Q: What does GGA-PBE give for the Nb2V2CN3 (010) surface (space group Cm) (slab thickness = 4.6 Å)?
A: The DOS within ~0.2 eV of E_F is 0.627 states/eV per atom.

Q: What does GGA-PBE give for the TiHfCN (110) surface (space group P4/mmm) (slab thickness = 6.8 Å)?
A: The DOS within ~0.2 eV of E_F is 0.294 states/eV per atom.

Q: What does r²SCAN give for the CaBi2 (001) surface (space group Cmcm) (slab thickness = 6.8 Å)?
A: The DOS within ~0.2 eV of E_F is 0.935 states/eV per atom.

Task: estimate the r²SCAN result for CrTiHfN3 (space group Imm2).
Answer: DOS within ~0.2 eV of E_F 0.301 states/eV per atom, spin polarisation of the electronic states near the Fermi level -25.64 % and maximum site-projected spin moment 2.819 μB

Q: What does RPBE give for TaNbWC3 (space group Imm2)?
A: The DOS within ~0.2 eV of E_F is 0.402 states/eV per atom.

Task: estimate the RPBE result for the (001) surface of rock-salt HfN (space group Fm-3m) (18.2 Å film).
Answer: DOS within ~0.2 eV of E_F 0.293 states/eV per atom

Q: What does PBE+rVV10L give for a sheet of NbWS2Se2 (space group Cm) (2 layers)?
A: The DOS within ~0.2 eV of E_F is 0.539 states/eV per atom.

Task: estimate the r²SCAN result for the Au9HgSn2 (100) surface (space group C2) (slab thickness = 4.4 Å) (remark: doubtful).
Answer: DOS within ~0.2 eV of E_F 0.249 states/eV per atom

Q: What does WC give for the CuSeS (100) surface (space group Pca2_1) (slab thickness = 12.0 Å)?
A: The DOS within ~0.2 eV of E_F is 0.556 states/eV per atom.

Q: What does LDA (VWN) give for 2H-vanadium disulfide?
A: The DOS within ~0.2 eV of E_F is 0.984 states/eV per atom and the maximum site-projected spin moment is 0.006 μB.

Q: What does GGA-PBE give for the hexagonal GST124 (10-11) surface (slab thickness = 7.5 Å)?
A: The DOS within ~0.2 eV of E_F is 0.635 states/eV per atom.

Q: What does GGA-PBEsol give for TiTaNb2C4 (space group P4mm)?
A: The DOS within ~0.2 eV of E_F is 0.339 states/eV per atom.

Q: What does DFT-LDA give for the (100) surface of MoGeSi (space group Pmn21) (10.1 Å film)?
A: The DOS within ~0.2 eV of E_F is 0.252 states/eV per atom.

Q: What does GGA-PBEsol give for PtAu (space group P-6m2) (remark: doubtful)?
A: The DOS within ~0.2 eV of E_F is 0.508 states/eV per atom.

Q: What does GGA-PBE give for the rocksalt indium phosphide (001) surface (space group Fm-3m) (slab thickness = 16.4 Å)?
A: The DOS within ~0.2 eV of E_F is 0.605 states/eV per atom.

Q: What does DFT-LDA give for the (311) surface of In (space group Fm-3m) (9.7 Å film)?
A: The DOS within ~0.2 eV of E_F is 0.442 states/eV per atom.

Task: estimate the WC result for the FeCoB2 (100) surface (space group Pmn2_1) (slab thickness = 9.0 Å).
Answer: DOS within ~0.2 eV of E_F 0.618 states/eV per atom, spin polarisation of the electronic states near the Fermi level -47.41 % and maximum site-projected spin moment 2.237 μB

Task: estimate the GGA-PBE result for 3R-Ta2CS2 (space group R-3m).
Answer: DOS within ~0.2 eV of E_F 0.262 states/eV per atom

Task: estimate the GGA-PBE result for the ordered Ta0.5Nb0.5C (100) surface (space group C2/m) (slab thickness = 11.0 Å).
Answer: DOS within ~0.2 eV of E_F 0.379 states/eV per atom

Task: estimate the GGA-PBEsol result for the W5Mo (010) surface (space group Cmmm) (slab thickness = 6.7 Å).
Answer: DOS within ~0.2 eV of E_F 0.935 states/eV per atom

Q: What does GGA-PBEsol give for the (11-20) surface of HfMoC (space group P3m1) (7.8 Å film)?
A: The DOS within ~0.2 eV of E_F is 0.783 states/eV per atom.

Q: What does GGA-PBE give for a (010) surface slab of TiRe (roughly 9 Å in thickness, a {110} face of the cubic parent, outermost titanium substituted with aluminum)?
A: The DOS within ~0.2 eV of E_F is 0.734 states/eV per atom.

Task: estimate the DFT-LDA result for CoZnOS (space group P3m1).
Answer: DOS within ~0.2 eV of E_F 0.829 states/eV per atom, mean Fermi velocity ⟨v_F⟩ 1.339 10⁵ m/s, spin polarisation of the electronic states near the Fermi level -86.37 % and maximum site-projected spin moment 2.407 μB

Q: What does GGA-PBEsol give for the SiTiN2 (11-20) surface (space group R-3m) (slab thickness = 5.6 Å)?
A: The DOS within ~0.2 eV of E_F is 0.630 states/eV per atom.

Task: estimate the r²SCAN result for the rutile ruthenium dioxide (001) surface (slab thickness = 7.7 Å).
Answer: DOS within ~0.2 eV of E_F 0.465 states/eV per atom

Q: What does PBEsol+D3(BJ) give for a (100) surface slab of indium bismuthide (InBi) (~10 Å thick)?
A: The DOS within ~0.2 eV of E_F is 0.397 states/eV per atom.

Task: estimate the GGA-PBE result for the PtPdSi2 (100) surface (space group Pmn2_1) (slab thickness = 7.2 Å).
Answer: DOS within ~0.2 eV of E_F 0.406 states/eV per atom

Task: estimate the DFT-LDA result for the ZrNiSi2 (010) surface (space group Pmn2_1) (slab thickness = 11.4 Å).
Answer: DOS within ~0.2 eV of E_F 0.482 states/eV per atom

Task: estimate the r²SCAN result for RuNiGe2 (space group P4/mmm).
Answer: DOS within ~0.2 eV of E_F 0.452 states/eV per atom and mean Fermi velocity ⟨v_F⟩ 4.605 10⁵ m/s

Task: estimate the DFT-LDA result for the NiAuSn8 (010) surface (space group C222) (slab thickness = 11.4 Å) (remark: doubtful).
Answer: DOS within ~0.2 eV of E_F 0.459 states/eV per atom

Q: What does DFT-LDA give for Fe (space group Fm-3m) (remark: doubtful)?
A: The DOS within ~0.2 eV of E_F is 1.573 states/eV per atom and the mean Fermi velocity ⟨v_F⟩ is 3.877 10⁵ m/s.

Q: What does AM05 give for TiPdGe (space group P-62m)?
A: The DOS within ~0.2 eV of E_F is 0.494 states/eV per atom.